Task: estimate the DFT (r2SCAN) result for Zr6NbPd5 [Immm].
Answer: width of the hyperbolic region 0.00 eV and average interband dielectric loss factor ε″ over the 800–2500 nm band 50

Task: estimate the DFT (r2SCAN) result for tetragonal Sc5Pt4Au [P4/mmm, tetragonal] (remark: metallic, and in good metals electrons carry most of the heat).
Answer: Pugh's ratio B/G 3.39, longitudinal elastic wave velocity (v_l) 4.24 km/s, transverse acoustic velocity 1.95 km/s, Debye sound velocity v_D 2.20 km/s, θ_D 249 K and glass limit of κ_lat 0.66 W/mK

Task: estimate the r2SCAN+rVV10 result for monoclinic C5H4MnN2O5 [P2_1, monoclinic].
Answer: largest spin magnetic moment in an atom-centered sphere 4.15 μB, splitting between spin-up and spin-down bands averaged over the top 1 eV of filled states 0.001 eV and average spin splitting in the lowest 1 eV of unoccupied states 0.028 eV

Task: estimate the DFT (r2SCAN) result for orthorhombic Sc3Mn2PtGe3 [Amm2, orthorhombic].
Answer: single-crystal elastic constant C44 71.1 GPa, single-crystal elastic constant C55 84.5 GPa and single-crystal elastic constant C66 76.9 GPa

Q: What does DFT (r2SCAN) give for monoclinic ZnPtF5 [C2/c, monoclinic]?
A: The formation energy per atom is -1.82 eV per atom.

Q: What does DFT (r2SCAN) give for tetragonal Al2WO6 [P4_2/mnm, tetragonal]?
A: The EFG V_zz (Al) is 0.29 ×10²¹ V/m², the quadrupole asymmetry parameter for aluminum is 0.64, the magnitude of the Al quadrupole coupling constant is 1.04 MHz, the highest ν_NQR(Al) is 0.292 MHz, the EFG V_zz (W) is -12.4 ×10²¹ V/m² and the quadrupole asymmetry parameter for tungsten is 0.75.

Task: estimate the r2SCAN+rVV10 result for C17H14FNO3 [P21].
Answer: distance between the nearest carbon and hydrogen atoms 1.08 angstrom, distance between the nearest carbon and oxygen atoms 1.20 angstrom, distance between the nearest carbon and nitrogen atoms 1.38 angstrom, shortest C–C distance 1.39 angstrom and distance between the nearest carbon and fluorine atoms 1.40 angstrom

Q: What does r2SCAN+rVV10 give for hexagonal Y6CuTe2 [P-62m, hexagonal]?
A: The formation energy per atom is -0.75 eV per atom.

Q: What does r2SCAN+rVV10 give for triclinic C5H5AuClNO [P-1, triclinic]?
A: The hole eff. mass (6° from c) is 4.2 m₀ and the effective mass of holes at 8° to the bc-plane normal is 15 m₀.

Q: What does DFT (r2SCAN) give for monoclinic Na2Hg2IrO6 [C2/m, monoclinic]?
A: The Ir-site μ_spin magnitude (incl. SOC) is 0.92 μB.

Task: estimate the DFT (r2SCAN) result for tetragonal YPt4In6 [I-42m, tetragonal].
Answer: interband contribution to ε_2 at 3 eV 18 and interband contribution to ε_2 at 5 eV 6.8

Q: What does DFT (r2SCAN) give for monoclinic Hf4IrPd3 [Pm, monoclinic]?
A: The calculated fundamental gap including spin–orbit effects is 0.00 eV.

Task: estimate the DFT (r2SCAN) result for tetragonal MnZn2 [I4_1/amd, tetragonal].
Answer: real part of the dielectric constant at a wavelength of 633 nm -8.5 and imaginary part of the dielectric constant at a wavelength of 633 nm 23

Q: What does DFT (r2SCAN) give for Pd3BiSb [C2/m]?
A: The magnitude of the Sb quadrupole coupling constant is 251 MHz and the highest ν_NQR(Sb) is 75.1 MHz.

Task: estimate the DFT (r2SCAN) result for YSn2Ge [P4/mmm].
Answer: colour parameter L* 87, CIELAB red-green coordinate a* 0.00, CIE 1976 b* coordinate 1 and C* 1

Q: What does DFT (r2SCAN) give for Ca2MgGaN [P4/mmm]?
A: The 4s-projected electron count per Ga site in the occupied bands is 1.7, the occupied Ga 4s band center relative to the Fermi level is -5.79 eV, the 4p-projected electron count per Ga site in the occupied bands is 3.1, the occupied Ga 4p band center relative to the Fermi level is -1.02 eV, the 2p-projected electron count per N site in the occupied bands is 4.9 and the occupied N 2p band center relative to the Fermi level is -2.36 eV.

Task: estimate the DFT (r2SCAN) result for Ti3Ni2Pd2P4 [Pm].
Answer: interband contribution to ε_2 at 3 eV 14 and interband contribution to ε_2 at 5 eV 7.4

Q: What does DFT (r2SCAN) give for ScZr2Rh [I4/mmm]?
A: The interband contribution to ε_2 at 0.5 eV is 83, the interband contribution to ε_2 at 0.75 eV is 49, the interband contribution to ε_2 at 1 eV is 40, the interband contribution to ε_2 at 1.25 eV is 28, the interband contribution to ε_2 at 1.5 eV is 24 and the interband contribution to ε_2 at 2 eV is 19.

Task: estimate the DFT (r2SCAN) result for trigonal Mg7Ag2 [P-3m1, trigonal].
Answer: shear modulus 21.4 GPa, Young's modulus 56.1 GPa, Poisson coefficient 0.31, volumetric mass density 3.53 g/cm3, bulk modulus B 49.1 GPa and universal anisotropy factor A_U 4.6

Task: estimate the DFT (r2SCAN) result for monoclinic Ni5Te [C2/m, monoclinic].
Answer: 3d-projected local density of states at the Fermi level per eV per nickel atom 0.99, 5s-projected local density of states at the Fermi level per eV per tellurium atom 0.087 and 5p-projected local density of states at the Fermi level per eV per tellurium atom 0.28

Q: What does DFT (r2SCAN) give for rhombohedral Ag3AsSe3 [R3c, rhombohedral]?
A: The 4d-projected electron count per Ag site in the occupied bands is 9.8, the VBM-referenced center of mass of the occupied Ag 4d partial DOS is -4.06 eV, the 4s-projected electron count per As site in the occupied bands is 1.8, the VBM-referenced center of mass of the occupied As 4s partial DOS is -11.13 eV, the 4p-projected electron count per As site in the occupied bands is 2.9 and the 4p-projected electron count per Se site in the occupied bands is 4.6.

Q: What does r2SCAN shifted to the HSE06 gap give for KNaPuF6 [P-31c]?
A: The photon energy at which the direct absorption coefficient reaches 1 μm⁻¹ is 6.91 eV, the calculated absorption onset relative to the band gap is 2.94 eV, the photon energy at which the direct absorption coefficient reaches 10 μm⁻¹ is 7.46 eV, the α_dir(589 nm) is 0.00 per μm and the photovoltaic efficiency limit of a 0.5 μm film from direct optical transitions is 0.0 %.

Q: What does DFT (r2SCAN) give for tetragonal ScTi4Co5 [P4/mmm, tetragonal]?
A: The plasma energy is 3.77 eV, the root mean square (RMS) electron velocity on the Fermi surface is 3.82 ×10⁵ m/s, the electrical resistivity times electron MFP is 14.1 ×10⁻¹⁶ Ω m², the ω_p,min is 3.54 eV, the maximum plasma frequency is 3.88 eV and the ρ_0λ along the best axis is 12.9 ×10⁻¹⁶ Ω m².

Task: estimate the DFT (r2SCAN) result for the 193Ir Mössbauer spectrum of Ir5CuGa4 [P4/mmm].
Answer: average isomer shift relative to Ir metal -1.17 mm/s